Computed values

Formula & Symmetry & Case & Theory & Result & experimental value \\
\hline
rhombohedral MoSeTe & R3m & - & LDA & effective mass of electrons 0.52 m_e & - \\
tetragonal Mn2NdSi2 & I4/mmm & uniaxial strain ε = +1.5% along [110] & PBEsol & net magnetization 1.32 μB per atom & unstrained Mn2NdSi2 (ThCr2Si2 type, I4/mmm): saturation moment per atom 1.03 μB (powder, 4.2 K, at 20 kOe, Faraday method) \\
hexagonal Mo2WNbSe8 & P-6m2 & - & TPSS & electronic DOS in a window of about ±0.4 eV centered on the Fermi energy 0.233 states/eV per atom & - \\
tetragonal Ta2SrPbO6 & P4/mmm & -0.75% (110) biaxial strain & PBEsol & V/N 13.0 Å³ per atom & - \\
monoclinic HfZrSi4 & C2/m & - & SevenNet-0 (machine-learned potential) & isotropic shear modulus μ (Hill approximation) 60.16 GPa; E_VRH 158.7 GPa; VRH Poisson's ratio 0.319; isotropic aggregate VP 5.973 km s⁻¹; transverse sound velocity vt of the polycrystalline aggregate 3.077 km s⁻¹; θD from elastic constants 401.8 K & - \\
tetragonal Ni3Co3FeGe & P4mm & - & PBE+rVV10L & computed E_gap 0.00 eV & - \\
orthorhombic PdPtTi2Si2 & Pmn2_1 & +3% (100) biaxial strain & PBE & strain energy 20.75 meV per atom; mean in-plane stress (negative in compression) 7.074 GPa & - \\
tetragonal IrLaSi3 & I4mm & -2.25% (110) biaxial strain & PBEsol & electronic DOS in a window of about ±0.2 eV centered on the Fermi energy 0.323 states/eV per atom; strain energy 14.07 meV per atom; mean in-plane stress (negative in compression) -5.665 GPa & - \\
tetragonal MoWGeSi3 & P4mm & -2% (001) biaxial strain & revTPSS & computed E_gap 0.00 eV & - \\
L12 Ni3Fe & - & - & PBEsol & theoretical density 9.078 g/cm³; mean nearest-neighbor separation 2.466 Å; a-axis length 3.488 Å; ⟨d⟩ from the Fe site to its 12 NNs 2.466 Å & a = 3.552 Å (Cu3Au (L1_2) type, ordered state) \\
cubic CdAg2Sc & Fm-3m & - & WC & enthalpy of formation -0.29 eV atom⁻¹ & - \\
Fe2CoNi5 & Pmmm & - & PBEsol & B0 226 GPa & - \\